La4RuAu3 intermetallic (Pm) / r2SCAN / 5d orbital population per Au atom (occupied states) 9.5 / occupied Au 5d band center relative to the Fermi level -5.02 eV
LaHoS3 (lanthanum holmium sulfide) (P2_1/m) / r2SCAN / 5d orbital population per La atom (occupied states) 1.7 / 4f orbital population per La atom (occupied states) 0.2 / normalized first moment of the occupied La 4f projected density of states about the VBM -1.71 eV / 5d orbital population per Ho atom (occupied states) 1.8 / 3p orbital population per S atom (occupied states) 4.7 / normalized first moment of the occupied S 3p projected density of states about the VBM -2.14 eV
AuPbAsO4 (P2/c) / r2SCAN / 6s orbital population per Pb atom (occupied states) 1.9 / normalized first moment of the occupied Pb 6s projected density of states about the VBM -6.96 eV / 6p orbital population per Pb atom (occupied states) 0.9 / normalized first moment of the occupied Pb 6p projected density of states about the VBM -4.91 eV / 5d orbital population per Au atom (occupied states) 9.5 / normalized first moment of the occupied Au 5d projected density of states about the VBM -3.32 eV
ZnFeIrO6 (P-31c) / r2SCAN+U / 2p orbital population per O atom (occupied states) 4.9 / normalized first moment of the occupied O 2p projected density of states about the VBM -3.54 eV